Within rev-vdW-DF2, the surface reaction Rh(CH2CHCH2)3(ads) + H(ads) → Rh(CH2CHCH2)2(ads) + CH3CHCH2(ads) on Rh(211) (remark: this method puts whole depositions too far uphill) is found to have a reaction energy at infinite separation of the adsorbed species of -0.84 eV. Within RPBE//rev-vdW-DF2, the step Mo(CH2CHCH2)* + O* ⟶ CH2CH(CH2)O* + Mo* on the Mo(110) slab (remark: this method puts whole depositions too far uphill) is found to have a reaction energy at infinite separation of the adsorbed species of 1.75 eV.